Calculated properties

Compound, Symmetry, Functional, Remark, Alloy formation enthalpy from the Cm parent compounds In₃Ga₃N₅As and In₃Al₃N₅As [meV/atom]
In3Al2GaN5As, Cm, mBEEF, doubtful: it includes the strain energy of another functional's geometry, -9.998